Simulation summary

tetragonal Ca1 Ru1 [#123] by r2SCAN+rVV10 => theoretical density 5.99 g/cm^3, cohesion energy 3.91 eV/atom, DOS(E$_{F}$) 0.556 per eV per atom
orthorhombic Hf1 Lu1 Mg1 N3 [#44] by r²SCAN => theoretical density 9.74 g/cm^3, ΔE vs. competing phases 32 meV per atom, cohesion energy 6.24 eV/atom
orthorhombic B7 Cd2 Ni7 [#74] by r²SCAN => theoretical density 7.77 g/cm^3, ΔE vs. competing phases 29 meV per atom, cohesion energy 5.07 eV/atom, DOS(E$_{F}$) 0.28 per eV per atom
CsPb2F5 [I4/mmm] by r²SCAN => theoretical density 6.89 g/cm^3, ΔE vs. competing phases 15 meV per atom, cohesion energy 3.98 eV/atom
tetragonal Ir2 Ra1 Si2 [#139] by r²SCAN => theoretical density 10.21 g/cm^3, ΔE vs. competing phases 46 meV per atom, cohesion energy 5.83 eV/atom, DOS(E$_{F}$) 0.24 per eV per atom
montroydite (mercury monoxide) by r²SCAN => theoretical density 10.74 g/cm^3, cohesion energy 2.05 eV/atom; vs experiment: density 11.14 g/cm³ (298 K), cohesive energy 400 kJ/mol (heats of formation)
α-GeSe [Pnma] by r2SCAN+rVV10 => theoretical density 5.32 g/cm^3, ΔE vs. competing phases 29 meV per atom, cohesion energy 3.59 eV/atom; vs experiment: density 5.6 g/cm³, cohesive energy 3.33 eV per atom (heats of formation)
tetragonal Lu1 Pt1 Te1 [#129] by r2SCAN+rVV10 => theoretical density 11.96 g/cm^3, ΔE vs. competing phases 200 meV per atom, cohesion energy 5.57 eV/atom, DOS(E$_{F}$) 0.29 per eV per atom
NdNiSb2 [P4/nmm] by r²SCAN => theoretical density 7.86 g/cm^3, ΔE vs. competing phases 44 meV per atom, DOS(E$_{F}$) 0.57 per eV per atom
YOBr [P4/nmm] by r2SCAN+rVV10 => theoretical density 5.08 g/cm^3, ΔE vs. competing phases -109 meV per atom, cohesion energy 6.16 eV/atom
tetragonal Al4 P3 S2 Tl1 [#115] by rev-vdW-DF2 => theoretical density 3.57 g/cm^3, ΔE vs. competing phases 34 meV per atom
MgAl2O4 spinel [Fd-3m] by GGA-PBEsol => theoretical density 3.55 g/cm^3; vs experiment: density 3.55 g/cm³ (spinel, specific gravity of mineral)
cubic rubidium calcium hydride [#221] by r²SCAN => theoretical density 2.32 g/cm^3, ΔE vs. competing phases 9 meV per atom, cohesion energy 2.46 eV/atom
monoclinic sodium nitrite [#14] by r²SCAN => theoretical density 2.21 g/cm^3, cohesion energy 3.81 eV/atom; vs experiment: NaNO2 (Imm2): density 2.17 g/cm³
CsRbZnO2 [Ima2] by r²SCAN => theoretical density 5.06 g/cm^3, cohesion energy 3.13 eV/atom
tetragonal Al12 Ni1 [#139] by r²SCAN => theoretical density 3.20 g/cm^3, cohesion energy 3.77 eV/atom, DOS(E$_{F}$) 0.351 per eV per atom
antiperovskite La$_{3}$InO by GGA-PBE => theoretical density 6.88 g/cm^3, ΔE vs. competing phases -53 meV per atom, cohesion energy 5.05 eV/atom, DOS(E$_{F}$) 0.57 per eV per atom
orthorhombic calcium magnesium silicide [#62] by GGA-PBEsol => theoretical density 2.29 g/cm^3, DOS(E$_{F}$) 0.06 per eV per atom
orthorhombic lithium magnesium germanate [#31] by r²SCAN => theoretical density 3.38 g/cm^3, ΔE vs. competing phases -14 meV per atom, cohesion energy 4.87 eV/atom
CaSbO2I [Cmcm] by r²SCAN => theoretical density 5.17 g/cm^3, cohesion energy 4.33 eV/atom
monoclinic sodium orthophosphate [#4] by r²SCAN => theoretical density 2.70 g/cm^3, ΔE vs. competing phases 15 meV per atom, cohesion energy 4.60 eV/atom; vs experiment: Na3PO4 (P-421c): cohesive energy 3550.7 kJ/mol (enthalpy of atomisation at 298 K)
monoclinic Nd1 O5 Si1 Tm1 [#14] by r²SCAN => theoretical density 6.77 g/cm^3, ΔE vs. competing phases 2 meV per atom
scheelite strontium tungsten oxide [#88] by r²SCAN => theoretical density 6.33 g/cm^3, ΔE vs. competing phases -118 meV per atom, cohesion energy 6.39 eV/atom; vs experiment: density 6.35 g/cm³ (scheelite, calculated from X-ray cell)
orthorhombic Ca3 Ge4 Sc1 [#25] by r²SCAN => theoretical density 4.11 g/cm^3, cohesion energy 3.95 eV/atom, DOS(E$_{F}$) 0.428 per eV per atom
tetragonal Ga1 Li1 O4 Zn2 [#121] by r²SCAN => theoretical density 5.00 g/cm^3, ΔE vs. competing phases 13 meV per atom, cohesion energy 4.25 eV/atom
Fe3CdAlB3 [Cmcm] by r²SCAN => theoretical density 6.97 g/cm^3, ΔE vs. competing phases 64 meV per atom, cohesion energy 4.85 eV/atom, DOS(E$_{F}$) 0.19 per eV per atom
orthorhombic C2 Rh1 Th1 [#38] by r²SCAN => theoretical density 10.25 g/cm^3, ΔE vs. competing phases 120 meV per atom, cohesion energy 7.03 eV/atom, DOS(E$_{F}$) 0.44 per eV per atom
trigonal Ba1 Bi1 F6 Rb1 [#143] by r²SCAN => theoretical density 5.85 g/cm^3, ΔE vs. competing phases 2 meV per atom, cohesion energy 4.40 eV/atom
tetragonal Pd1 Ru1 Sn2 Ta2 [#115] by r²SCAN => theoretical density 11.31 g/cm^3, ΔE vs. competing phases 56 meV per atom, cohesion energy 5.77 eV/atom
hexagonal Ba3 O9 W2 [#194] by r²SCAN => theoretical density 7.39 g/cm^3, ΔE vs. competing phases 2 meV per atom, cohesion energy 6.32 eV/atom
orthorhombic Ca3 Mg4 Si4 [#71] by DFT-LDA => theoretical density 2.40 g/cm^3, DOS(E$_{F}$) 0.14 per eV per atom
tetragonal Ca2 Cl1 P1 [#141] by r2SCAN+rVV10 => theoretical density 2.47 g/cm^3, ΔE vs. competing phases -32 meV per atom, cohesion energy 4.30 eV/atom